{"compound": "reaction Al(CH3CH(CH2)CH3)(CH2CHCH2)* → Al(CH3CH(CH2)CH3)* + CH2CHCH2* on Al/Ir-terminated IrAl(110)", "method": "rev-vdW-DF2", "remark": "this method puts whole depositions too far uphill", "reaction energy (each species adsorbed separately) [eV]": -0.52}
{"compound": "clean (100)-oriented TiN surface", "system": "reaction Si(nPr)Cl3 → SiC3H7Cl2* + Cl* (Si(nPr)Cl3 = trichloro(propyl)silane), 1.16 nm² cell", "method": "optB88-vdW//r2SCAN+rVV10", "remark": "not checked against measurements", "reaction energy (from the separated reactants to the adsorbed products) [eV]": -2.52}
{"compound": "reaction Al(acac)(CH3)* → Al(acac)* + CH3* on Al-terminated θ-CuAl2(001)", "system": "acac: acetylacetonate", "method": "r2SCAN+rVV10//rev-vdW-DF2", "remark": "this method puts whole depositions too far uphill; the surface itself rearranges", "reaction energy (each species adsorbed separately) [eV]": 0.96}
{"compound": "bare Ru(0001)", "system": "reaction Ta(NtBu)(NMe2)3 → Ta(NtBu)(NMe2)2* + NMe2* (Ta(NtBu)(NMe2)3 = (tert-butylimido)tris(dimethylamido)tantalum) at a full inhibitor layer of (dimethylamino)trimethylsilane (bound by SiMe3(NMe2) → SiC5H14N* + ½ H2; 1.9 per nm²), 1.57 nm² cell", "method": "r2SCAN+rVV10", "remark": "not checked against measurements; the inhibitors move aside, over an unknown barrier", "reaction energy (from the separated reactants to the adsorbed products) [eV]": 1.32}
{"compound": "OH- and H-passivated Si(100)-(2×1) with one of each on every dimer and the OH groups lined up on a single side of the row", "system": "reaction Si-H* + MoO2Cl2 → Si-(MoO2Cl2·H)*, 1.18 nm² cell", "method": "rev-vdW-DF2//r2SCAN+rVV10", "remark": "not checked against measurements", "reaction energy (from the separated reactants to the adsorbed products) [eV]": -0.70}
{"compound": "SiOCH model surface of methylated a-SiO2 (2.8 Si-CH3/nm², 1.4 OH/nm²)", "system": "reaction O-H* + Si(OH)(OtBu)3 → O-Si(OtBu)3* + H2O (Si(OH)(OtBu)3 = tris(tert-butoxy)(hydroxy)silane), 1.45 nm² cell", "method": "ωB97M-V//r2SCAN+rVV10", "remark": "not checked against measurements; one patch of a glass that a learned potential made; the slab may have a lower form", "reaction energy (from the separated reactants to the adsorbed products) [eV]": -1.16, "reaction energy (from the separated reactants to the separated products) [eV]": -0.82, "desorption energy of the gaseous product [eV]": 0.34}
{"compound": "the reaction MoF* → Mo* + F* on Mo(110) precovered with 8.9 C per nm²", "system": "1.12 nm² cell", "method": "rev-vdW-DF2", "remark": "this method puts whole depositions too far uphill; the surface itself rearranges; the layer rearranges into a higher form than its reference, and a lower one may exist; the layer rearranges into a lower form than its reference; the layer has a lower arrangement that the search missed; may include a further rebuilding of the surface", "reaction energy (each species adsorbed separately) [eV]": -0.31}
{"compound": "reaction Al(CH3)3Cl* + Cu* → Al(CH3)2Cl* + Cu(CH3)* on Cu(111)", "method": "optB88-vdW//rev-vdW-DF2", "remark": "this method puts whole depositions too far uphill", "reaction energy (each species adsorbed separately) [eV]": -0.46}
{"compound": "a-Al2O3 (7.2 OH/nm²)", "system": "reaction PH3 → PH2* + H* (with the H going to the surface's O), 1.11 nm² cell", "method": "ωB97M-V//r2SCAN+rVV10", "remark": "not checked against measurements; one patch of a glass that a learned potential made; other bonds change too; the slab has a lower form", "reaction energy (from the separated reactants to the adsorbed products) [eV]": 0.06}
{"compound": "Cl-covered m-HfO2(-111) (terminal: 2.3 nm⁻², bridging: 6.9 nm⁻²)", "system": "reaction Cl* + MoOCl4 → MoOCl5* (bound by one of its O in the place of that Cl), 1.31 nm² cell", "method": "HSE06-D3(BJ)//r2SCAN+rVV10", "remark": "not checked against measurements; includes the strain of a crowded layer", "reaction energy (from the separated reactants to the adsorbed products) [eV]": -0.17}
{"compound": "the reaction Mo((CH3)3CN)2* → Mo(CH3C(CH2)(CH3)N)((CH3)3CN)* + H* on Si-terminated tetragonal MoSi2(112)", "method": "RPBE//rev-vdW-DF2", "remark": "this method puts whole depositions too far uphill", "reaction energy (each species adsorbed separately) [eV]": -0.85}
{"compound": "Cu2O(100) surface bearing 5.6 bridging OH groups per nm², representing the native oxide of copper", "system": "reaction OH* + BuPO3H2 → O2P(OH)Bu* + H2O (BuPO3H2 = butylphosphonic acid), 1.43 nm² cell", "method": "r2SCAN+rVV10", "remark": "not checked against measurements", "reaction energy (from the separated reactants to the adsorbed products) [eV]": -1.18, "reaction energy (from the separated reactants to the separated products) [eV]": -1.03, "reaction energy (from the separated reactants to the separated products, with the surface annealed) [eV]": -1.22, "desorption energy of the gaseous product [eV]": 0.15}